Computed values

1. InSn₂Bi (I4̄2d, No. 122): r2SCAN+rVV10 magnetic moment per atom 0.00 μB/atom
2. brownmillerite Sr₂MnAlO₅(1 1 0): r²SCAN surface energy σ 1.18 J m⁻²
3. PbSn₃Nb₄O₁₂F₄ (P1, No. 1): r2SCAN+rVV10 calculated energy gap 2.12 eV
4. CuMg(OH)₄(0 0 1) (P1̄, No. 2): r2SCAN+U+rVV10 ionization potential (IP) 4.42 eV
5. RbMgWN₃ (Cmcm, No. 63): r2SCAN+rVV10 enthalpy of formation -0.81 eV/atom
6. BeTiN₂ (Pna2₁, No. 33): r²SCAN bulk elastic modulus 174 GPa
7. ZnCl2 (P21/c): r2SCAN+rVV10 shear modulus G 10 GPa, tensile modulus 25 GPa
8. BaLa₂ZnO₅(2 1 3) (I4/mcm, No. 140): r²SCAN surface energy σ 1.04 J m⁻²
9. LuGaO₃ (P6₃cm, No. 185): r²SCAN enthalpy of formation -2.97 eV/atom
10. Hf₆Ta₃Sn₄C₆ (P3̄m1, No. 164): LDA bulk elastic modulus 170 GPa
11. Y₂CO (I4₁/amd, No. 141): r²SCAN enthalpy of formation -1.97 eV/atom
12. magnesium aluminum oxide (Pmma, No. 51): r²SCAN weighted surface energy γ̄ (Wulff shape) 1.21 J m⁻², percentage area of the main crystallographic form in the equilibrium habit 63 %, degree of flatness of the equilibrium particle shape 1.15, elongation of the Wulff shape 1.04, Wulff shape sphericity Ψ 0.80, 5 nm particle formation energy -3.114 eV/atom [experimental value: MgAl2O4 (spinel, Fd-3m): mean surface energy 1.8 J/m² (surface enthalpy, derived indirectly, oxide melt solution calorimetry)]
13. beta-nickel(II) oxalate: r2SCAN+U volume 9.8 Å³ per atom
14. LiSr₄AgAs₂Te₂ (Pmmn, No. 59), neutral v_Te: r2SCAN+rVV10 net moment change per monovacancy (ΔM_vac) 0.00 Bohr magnetons
15. LiCuAl(011̄1) (P3̄m1, No. 164): r²SCAN surface energy σ 0.91 J m⁻²
16. InNbMoO₇ (P2₁/m, No. 11): r2SCAN+rVV10 mass per unit volume 5.30 g/cc, energy relative to competing phases 95 meV/atom, cohesive energy per atom 5.82 eV/atom